Compound & Space group & Theory & Theoretical TB-mBJ direct–fundamental bandgap difference ΔE$_{g}$ [eV] \\
\hline
SrBi2O6 & P-31m & mBJ & 0.09 \\